Calculated properties

## amorphous InGaZnO4 generated with a cooling rate of 3 K/ps, O atom (bonded to 2 In, 1 Ga and 1 Zn; 3.50 Å from the defect) at an O vacancy (charge +2; the missing O was bonded to 2 Ga and 1 Zn; nearest metals Ga at 1.9 Å, Ga at 2.0 Å, Zn at 2.7 Å, Zn at 2.8 Å and Zn at 3.2 Å)
HSE06 on r²SCAN geometries results
remark: such values missed their lab check; a learned potential made the glass; the sign means little, as η is near 1
quadrupole coupling C_Q of ¹⁷O: 2.41 MHz